Task: estimate the optB88-vdW//rev-vdW-DF2 result for the surface reaction CH3OH(ads) + Br(ads) → CH3O(ads) + HBr(ads) on Mo(110) (remark: not checked against measurements).
Answer: reaction energy (each species adsorbed separately) 0.98 eV

Task: estimate the HSE06 result for a nearest-neighbor O_i–P_Si pair in alpha-quartz silica (in its lowest form at each charge) (remark: the supercell may bias an open shell's anisotropy; not checked against measurements).
Answer: transition level above the valence band top at a hydrostatic volume change of -1.5% (+1/0) 2.782 eV, transition level above the valence band top at a hydrostatic volume change of +1.5% (+1/0) 2.787 eV, transition level above the valence band top at -2% biaxial strain in the (001) plane (+1/0) 2.832 eV, transition level above the valence band top at +2% biaxial strain in the (001) plane (+1/0) 2.754 eV, transition level above the valence band top at -1% strain under uniaxial stress along [100] in the most favourable orientation (+1/0) 2.795 eV and transition level above the valence band top at +1% strain under uniaxial stress along [100] in the most favourable orientation (+1/0) 2.768 eV

Q: What does RPBE on r2SCAN geometries give for Ni_N in cubic ZrN (zirconium nitride) [Fm-3m, No. 225] (remark: not checked against measurements)?
A: The solution energy (against bulk Ni and N2) is 4.11 eV.

Q: What does PBEsol on rescaled r2SCAN geometries give for a freestanding [111]-oriented nanowire, 0.48 nm in diameter, of cubic TiN (titanium nitride) [Fm-3m, No. 225] (14 atoms per repeat, as Ti7N7) (remark: this method missed its lab check on elements' work functions)?
A: The work function is 3.16 eV.

Q: What does PBE0-D3(BJ)//ωB97X-D3(BJ) give for La–OH bond cleavage in gas-phase La(OH) (remark: not checked against measurements; an atom's spin-orbit lowering may be too small)?
A: The bond dissociation energy at 0 K is 5.21 eV.

Task: estimate the LAK on r2SCAN geometries result for an O atom (bonded to 2 In and 2 Ga; 3.73 Å from the defect) at an O vacancy (charge 0; the missing O was bonded to 3 In and 1 Ga; nearest metals In at 1.7 Å, In at 2.2 Å, Ga at 2.2 Å, In at 2.3 Å and Ga at 3.5 Å) in InGaZnO4 (amorphous) (remark: such values missed their lab check; a learned potential made the glass; it may ionize in a larger cell).
Answer: quadrupole coupling C_Q of ¹⁷O -1.76 MHz

Task: estimate the harmonic transition-state theory on RPBE//rev-vdW-DF2 result for the reaction Mo((CH3)3CN)2(N(CH3)2)2(NH2)* → Mo((CH3)3CN)2(N(CH3)2)2(NH)* + H* on Mo/N-terminated β-Mo2N(001).
Answer: log10 of the forward rate constant in s⁻¹ (200 °C) 5.9, log10 of the forward rate constant in s⁻¹ (300 °C) 7.4, log10 of the forward rate constant in s⁻¹ (400 °C) 8.4 and log10 of the backward rate constant in s⁻¹ (300 °C, per site at unit coverages) 2.0

Q: What does rev-vdW-DF2//r2SCAN+rVV10 give for the reaction [C4H11O3P]* + Ru(tmm)(CO)3 → [C4H11O3P]Ru(tmm)(CO)2* + CO (Ru(tmm)(CO)3 = tricarbonyl(trimethylenemethane)ruthenium) at a full inhibitor layer of butylphosphonic acid (bound by BuPO3H2 → PC4H10O3* + ½ H2; 5.4 per nm²) on pristine W(110) (1.48 nm² cell) (remark: not checked against measurements; from a constrained structure, not a true saddle)?
A: The transition-state energy (relative to the separated reactants) is 6.47 eV and the activation barrier (from the adsorbed state) is 6.84 eV.

Task: estimate the ωB97M-V//r2SCAN+rVV10 result for the reaction SnH3* → SnH* + H2(g) (elimination from an adsorbed fragment; the group's H leaves with one of its own H atoms) at the two atoms of one dimer (Ge-SnH3 and Ge-H) on otherwise H-terminated Ge(001)-(2×1) (2.56 nm² cell) (remark: not checked against measurements; a higher saddle may lie on the way; a lower path may exist; the surface rearranged as it relaxed).
Answer: activation barrier 1.59 eV and reverse barrier (from the adsorbed products) 1.01 eV

Task: estimate the r²SCAN result for an O atom (bonded to 2 Ga and 1 Zn at 1.86 to 1.99 Å) in amorphous In-Ga-Zn oxide (In:Ga:Zn = 1:3:2) (defect-free, quenched sample 3) (remark: such values missed their lab check; a learned potential made the glass).
Answer: quadrupole coupling C_Q of ¹⁷O 4.38 MHz and field-gradient asymmetry η 0.23

Q: What does r²SCAN give for interstitial H near the interface of GeO2 on Ge(001) (2.4 Å into the amorphous GeO2 from interface 1, bonded to 1 O at charge +1, bonded to 1 O at charge -1) (remark: one site in one model; one charge is only metastable; the H stays a proton, with its electrons on the stack's own atoms; the same calculation in HSE06 missed its lab check)?
A: The transition level above valence band of Ge (0/-1) is -0.16 eV.

Q: What does HSE06 give for a vacancy of Si next to interstitial O in 4H-SiC [P63mc] (4H polytype, charge +1, spin 1/2, on the hexagonal site of Si, about Cs symmetry, nucleus: Si with 4 C at 1.87 to 1.90 Å, 4.57 Å from the atom with the most spin, mean of 2 alike) (remark: a lower, rearranged state exists; the isotropic part lacks core polarization)?
A: The isotropic ²⁹Si hyperfine coupling a is -9.37 MHz and the axial ²⁹Si hyperfine coupling b (A∥ = a + 2b) is -1.29 MHz.

Task: estimate the ωB97M-V//ωB97X-D3(BJ) result for the reaction CoI3(g) + e⁻ → CoI2⁻(g) + I(g) (remark: not checked against measurements; unsure, as CCSD(T) disagrees).
Answer: thermochemical threshold energy at 0 K -2.42 eV

Q: What does LDA give for layered hexagonal GaN doped with 4.17 cat% B, held flat (clamped to the wurtzite phase's (0001) plane at +2% biaxial strain, one quasi-random Ga46B2N48 cell) (remark: not checked against measurements)?
A: The lattice constant a is 3.189 Å and the lattice constant c is 4.909 Å.

Q: What does a collision-limit estimate on r2SCAN-D4//PBE0-D3(BJ) give for the gas-phase reaction Cd(NH2)2 → Cd(NH2) + NH2 (remark: not checked against measurements)?
A: The log10 of an upper bound on the high-pressure rate constant in s⁻¹ (200 °C) is -11.5, the log10 of an upper bound on the high-pressure rate constant in s⁻¹ (300 °C) is -6.4 and the log10 of an upper bound on the high-pressure rate constant in s⁻¹ (400 °C) is -2.8.

Q: What does r²SCAN give for an O atom (bonded to 3 In and 1 Ga; 2.98 Å from the defect) at an O vacancy (charge 0; the missing O was bonded to 1 In and 2 Ga; nearest metals Ga at 1.5 Å, In at 1.7 Å, Ga at 2.9 Å, In at 3.0 Å and Zn at 3.2 Å) in non-crystalline In–Ga–Zn oxide with [In]:[Ga]:[Zn] = 4:2:3 (remark: not checked against measurements; a learned potential made the glass; with the core hole its sign may differ)?
A: The initial-state O 1s binding-energy shift (relative to its element's mean in the defect-free film) is 0.23 eV and the initial-state O 1s binding-energy shift (relative to the same atom without the defect) is -0.27 eV.

Q: What does r²SCAN give for brittle cleavage along a (0001) sheet of Sc solutes occupying Ru lattice sites in hexagonal Ru (ruthenium) [P63/mmc, No. 194] (3.95 Sc per nm² or 1 per 4 primitive cells of the plane, neutral cell, cut between atomic planes 2.13 Å apart)?
A: The traction (at a rigid opening of 0.25 Å) is 27.6 GPa, the traction (at a rigid opening of 0.45 Å) is 34.2 GPa, the traction (at a rigid opening of 0.57 Å) is 35.0 GPa, the traction (at a rigid opening of 0.65 Å) is 34.7 GPa, the traction (at a rigid opening of 0.9 Å) is 31.2 GPa and the traction (at a rigid opening of 1.4 Å) is 20.4 GPa.

Q: What does r2SCAN+rVV10 give for an N atom (bonded to 2 C and 2 Al; one of 2 alike) of gaseous tris(dimethylamido)aluminium dimer ([Al(NMe2)3]2) (isolated molecule)?
A: The bond length N-C is 1.48 Å, the shortest bond length N-Al is 1.96 Å and the longest bond length N-Al is 1.98 Å.

Q: What does HSE06 ΔSCF on r2SCAN+rVV10 geometries give for a C atom (bonded to 3 H and Al; one of 3 alike) of intact adsorbed AlMe3 on a-Al2O3 functionalized with OH at 7.2 groups/nm² (coverage 0.90 per nm²) (remark: not checked against measurements; one small patch, and a learned potential made the glass; the surface is metastable, as it has a lower form; at best metastable, as a reacted form is lower; a bond of the surface opens)?
A: The core-level C 1s binding-energy shift (relative to C bonded to 3 H and Al in gaseous AlMe3) is -1.59 eV.

Task: estimate the DD-PBE0 result for interstitial F in amorphous In-Ga oxide (In:Ga = 3:1) (at a site where it rests at charge -1 as a fluoride ion, with F bonded to Ga at 2.05 Å, Ga at 2.07 Å, In at 2.19 Å, Fermi level at the conduction band minimum, against ½F2) (remark: a learned potential made the glass; not checked against measurements; one site in one model).
Answer: formation energy (charge -1) -2.73 eV

Task: estimate the GGA-PBEsol result for the band of the symmetric Hf-Cl stretch of Cl bonded to Hf (one mode per cell) at the reacting site after the step Si-H* + HfCl4 → Si-HfCl3* + HCl on H-saturated Si(100)-2×1 (two H per dimer, one on each Si) (1.2 nm² cell) (remark: not checked against measurements; the product may have lower forms; rough, from few k-points).
Answer: infrared intensity (per cell, summed over both in-plane directions) 2.1 km/mol

Q: What does RPBE//rev-vdW-DF2 give for the dissociation of adsorbed CH2NH into adsorbed CH2 and NH on the Si-terminated (112) surface of tetragonal WSi2?
A: The activation barrier from the adsorbed reactant is 1.40 eV and the energy of the transition state relative to the gas-phase reactant is 0.20 eV.

Task: estimate the LAK on r2SCAN geometries result for an O atom (bonded to 1 In, 1 Ga and 1 Zn at 1.83 to 2.08 Å) in amorphous In-Ga-Zn oxide (In:Ga:Zn = 2:1:2) (defect-free, quenched sample 1) (remark: such values missed their lab check; a learned potential made the glass).
Answer: quadrupole coupling C_Q of ¹⁷O 4.94 MHz

Task: estimate the HISS result for a threefold-coordinated C atom (Si_3≡C•) near the interface of SiO2 on polar 4H-SiC faces (0.8 Å into the 4H-SiC from interface 2, the C face, (000-1), of 4H-SiC against SiO2, total charge 0, reaction: C• + H2 → C-H + H) (remark: one path at one site in one model; the products have a lower arrangement; the same calculation in HSE06 missed its lab check).
Answer: reverse barrier 0.26 eV and reaction energy (final less initial state) -0.13 eV

Q: What does r2SCAN ΔSCF on r2SCAN+rVV10 geometries give for a C atom (in C14H17Ru; bonded to H and 2 C, and to Ru of the surface) of reacted Ru(EtCp)2 (split into C14H17Ru (on Al and Ru) and H (on Ru)) on clean RuAl(110) (coverage 1.00 per nm²) (remark: its lab check passed, but had no case like this; other products may be lower)?
A: The core-level C 1s binding energy (from the Fermi level, calibrated to one measured line) is 283.79 eV.

Task: estimate the LDA on PBEsol geometries result for randomly placed Cl atoms on N sites in Ta2N [P-3m1] (3.0 per 100 lattice sites, or 9% of the N sites) (remark: many defects may have changed form on relaxing).
Answer: density of states at the Fermi level 0.43 states/(eV atom)

Task: estimate the GGA-PBEsol result for the band of the N-C stretch of CH2 bonded to C and N (mixed with the N-C stretch of CH3 bonded to N; rock of CH3 bonded to C; 2 modes per cell) at the reacting site after the step N-H* + Hf(NEtMe)4 → N-Hf(NEtMe)3* + HNEtMe on β-Si3N4(0001) functionalized with NH2 at 6.0/nm² and NH at 6.0/nm² (1.5 nm² cell) (remark: not checked against measurements; the product may have lower forms; rough, from few k-points).
Answer: infrared intensity (per cell, summed over both in-plane directions) 160 km/mol

Task: estimate the HSE06 result for wurtzite Al0.75Sc0.25N with Zn on 8.33% of the cation sites and Ti on 8.33% of the cation sites (stress-free, one quasi-random Al28Sc12Ti4Zn4N48 cell) (remark: the same calculation in r2SCAN+rVV10 missed its lab check).
Answer: electromechanical coupling kt² 17.6 %

Q: What does PBE0-D3(BJ) on r2SCAN+rVV10 geometries give for the reaction Si-O + HF → Si-F + H-O of one molecule with one Si-O bond in fluorinated silicate glass (SiOF) containing 7 at.% F (Si36F8O68 cell) (at one 1.62 Å bond picked for a low transition state, with the attacked Si bonded to 1 F and 3 O, and the leaving O to 2 Si at an angle of 122° to the bond) (remark: barely checked against measurements; the glass is a bond-switching model; probably about 0.2 eV too low, to judge by coupled cluster on molecules; the attacked bond doesn't fully break)?
A: The transition-state energy (relative to the free gas and the empty glass) is 0.73 eV and the activation barrier (from the molecule's lowest state beside the bond) is 1.04 eV.

Task: estimate the r²SCAN result for Cu_C in orthorhombic Mo2C (dimolybdenum carbide) [Pbcn, No. 60].
Answer: Bader charge of Cu -0.86 e, magnetic moment of Cu 0.0 μB, relaxation volume 10.8 Å³, shortest Cu-Mo distance 2.30 Å and shortest Cu-C distance 2.98 Å

Q: What does transition-state theory on rev-vdW-DF2//r2SCAN+rVV10 give for the reaction O-H* + AlMe2(OiPr) → O-AlMe2* + iPrOH (AlMe2(OiPr) = isopropoxodimethylaluminium) on amorphous HfO2 with 6.7 OH per 100 Å² of surface (1.19 nm² cell, gas at 10 Pa) (remark: this method missed its lab check on sticking probabilities; includes a rearrangement of the surface; one patch of a glass that a learned potential made)?
A: The Arrhenius activation energy of the reaction from the adsorbed state (250 °C) is 0.19 eV and the log10 of the rate constant of the reaction from the adsorbed state in s⁻¹ (250 °C) is 11.0.

Task: estimate the LDA result for indium-doped TiO2 anatase with interstitial lithium (2 In in place of Ti and 2 Li_int in 8 formula units) (lowest arrangement found, stress-free, space group P1, the ideal anatase cell's axes a ≤ b) (remark: not checked against measurements; includes local shifts around the defects).
Answer: mean polar displacement of Ti along a 0.002 Å, mean polar displacement of Ti along b 0.003 Å, mean polar displacement of Ti along c 0.023 Å and ionic polarization from formal charges 6.6 μC/cm²